Ti2InN MAX phase
functional: r2SCAN
ρa(300 K): 33 μΩ cm
electrical resistivity along the c axis at 300 K: 36 μΩ cm

SrSi(AsO4)2 in C2/m, electrons
functional: HSE06 with spin–orbit coupling
maximum S²σ/τ at 300 K: 2.8 ×10¹⁰ W/(m K² s)
maximum S²σ/τ at 600 K: 7.8 ×10¹⁰ W/(m K² s)
maximum S²σ/τ at 900 K: 14 ×10¹⁰ W/(m K² s)

Mg2TiGeN4 in Pmn21, No. 31, mobile holes (h⁺)
functional: HSE06 with spin–orbit coupling
thermopower S with 1e+18 carriers/cm³ at 300 K: 612 uV/K
thermopower S with 1e+19 carriers/cm³ at 300 K: 414 uV/K
thermopower S with 1e+20 carriers/cm³ at 300 K: 226 uV/K
thermopower S with 1e+21 carriers/cm³ at 300 K: 92 uV/K

YAlTe2 in Pm, No. 6, temp. 300 K
functional: r2SCAN+rVV10
Λ_median of heat-carrying phonons: 21 nm
median heat-carrier speed: 2.2 km/s
thermal-conductivity-weighted median phonon lifetime: 9.6 ps

HIO3 in P212121, electrons
functional: r2SCAN with spin–orbit coupling
maximum S²σ/τ at 300 K: 4.8 ×10¹⁰ W/(m K² s)
maximum S²σ/τ at 600 K: 14 ×10¹⁰ W/(m K² s)
maximum S²σ/τ at 900 K: 24 ×10¹⁰ W/(m K² s)

MgNiF6 in R-3, No. 148
functional: r2SCAN+U
remark: without LO-TO splitting
highest-frequency Γ mode without LO–TO splitting: 646 1/cm

TeSe in P1, No. 1
functional: r2SCAN+rVV10
lattice vibrational free energy at 50 K: 18 meV/atom
lattice vibrational free energy at 100 K: 11 meV/atom
lattice vibrational free energy at 200 K: -19 meV/atom
lattice vibrational free energy at 298 K: -61 meV/atom
lattice vibrational free energy at 600 K: -233 meV/atom
lattice vibrational free energy at 1000 K: -520 meV/atom

Ba4SrTe5 in R-3m, electrons
functional: HSE06 with spin–orbit coupling
thermopower S with 1e+18 carriers/cm³ at 900 K: -618 uV/K
thermopower S with 1e+19 carriers/cm³ at 900 K: -420 uV/K
thermopower S with 1e+20 carriers/cm³ at 900 K: -227 uV/K
thermopower S with 1e+21 carriers/cm³ at 900 K: -86 uV/K